Calculated properties

compound & symmetry & theory & calculated energy gap [eV] \\
\hline
mullite-type Al5O9B & - & GW (G0W0@r²SCAN) & 8.33 \\
SrNi4Ge6 & I-42m & r²SCAN & 0.00 \\
AlZnLaGe2 & P3m1 & HSE06 & 0.00 \\
FeMn5MgO12 & P1 & HSE06 & 2.39 \\
Os3CoY2 & R-3m & r²SCAN & 0.00 \\
AgAlSeS & I212121 & GW (G0W0@r²SCAN) & 2.98 \\
InSeBr & C2/m & r²SCAN+rVV10 & 1.76 \\
KIn2F7 & Immm & HSE06 & 6.20 \\
CrAgTl2Cl6 & C2/m & HSE06 & 2.97 \\
Ir2PtNa2Se6 & C2/m & r²SCAN & 0.89 \\
ordered Hg0.5Cd0.5Te & P-4m2 & HSE06 & 0.72 \\
C8H20Cu3N2O14P4 & P-1 & HSE06 & 4.02 \\